Simulation summary

With MACE-MPA-0 (machine-learned potential), we obtain for ordered In0.6Ga0.4As(11-20) [Cm, no. 8] (d_slab = 8.4 Å) a surface formation energy of 0.45 J m-2. With MACE-MPA-0 (machine-learned potential), we obtain for the (110) surface of rock-salt ZrN [Fm-3m] (8.1 Å film) a surface formation energy of 2.40 J m-2. With PBEsol, we obtain for the (110) surface of zinc-blende CdS [F-43m] (12.4 Å film) a surface formation energy of 0.43 J m-2. Calculations on alpha-cristobalite germanium dioxide(0 0 1) [P41212, no. 92] (d_slab = 12.6 Å) with rSCAN (remark: doubtful: it includes the strain energy of another functional's geometry) yield a surface formation energy of 1.71 J m-2. Calculations on GeSiCSn(11-20) [P3m1, no. 156] (d_slab = 7.5 Å) with MACE-MPA-0 (machine-learned potential) yield a surface formation energy of 0.92 J m-2. With PW91, we obtain for the (110) surface of FeAl [Pm-3m] (6.0 Å film) (remark: doubtful: it includes the strain energy of another functional's geometry) a surface formation energy of 2.12 J m-2. With PBE, we obtain for the (001) surface of Ti2NbN3 [Immm] (18.3 Å film) a surface formation energy of 2.42 J m-2. With PET-OMat-S (machine-learned potential), we obtain for CsCl-type CoHf(1 1 0) (d_slab = 4.4 Å) a surface formation energy of 1.51 J m-2.